According to r2SCAN, the 193Ir Mössbauer spectrum of LaIr2Ga2 (P4/nmm) has a mean isomer shift against Ir metal of 0.52 mm/s.
At the r2SCAN level, recoil-free γ-ray resonance absorption by iridium-193 in YIr2P (No. 141) shows a mean isomer shift against Ir metal of 0.51 mm/s.